Within HSE06+D3, ordered HfS1.5Se0.5 in Pm, monoclinic is found to have a calculated direct band gap of 1.737 eV.

Within r2SCAN meta-GGA, Eu4NiPtCu2Al8 in Cm, monoclinic is found to have a cell volume per atom of 20.2 Å³ per atom.

Within DFT-LDA, the (100) Mn3Ga2Al2 surface in C2/m, monoclinic (8.1 Å thick layer) is found to have an electronic DOS in a window of about ±0.2 eV centered on the Fermi energy of 0.721 states/eV per atom, a spin polarization near EF of -37.86 % and a largest atomic spin magnetic moment of 3.606 μ_B.

Mg12In3Bi in P4/mmm, tetragonal was studied in DFT-LDA (remark: doubtful), where its electronic DOS in a window of about ±0.4 eV centered on the Fermi energy equals 0.362 states/eV per atom.

Within DFT-LDA, BeZnSnGeP4 in I-4, tetragonal (remark: doubtful: it includes the strain energy of another functional's geometry) is found to have an E_mix (ref. Be2SnGeP4 and Zn2SnGeP4, both I-4) of 16.26 meV per atom.

A Te substitutional on Se (Te_Se) (site 4 of 5) in Mo3VS3Se5 in P3m1, trigonal (on 1 of 15 sublattice sites) was studied in HSE06+D3(BJ), where its electronic DOS in a window of about ±0.4 eV centered on the Fermi energy equals 0.123 states/eV per atom, its spin polarization near EF equals 18.51 %, its total spin moment ms of the cell equals 3.178 μ_B and its largest atomic spin magnetic moment equals 1.187 μ_B.

Pd substituting for Al in fluorite-type PtAl2 in Fm-3m (1 in 16) was studied in DFT-LDA (remark: doubtful: it includes the strain energy of another functional's geometry), where its substitution energy equals 1.07 eV.

Within rev-vdW-DF2, a sheet of ordered As2S1.5Te1.5 in Cm, monoclinic (2L) (remark: doubtful: the gap is so narrow that the bands may be crossed or inverted) is found to have a calculated Eg of 0.12 eV.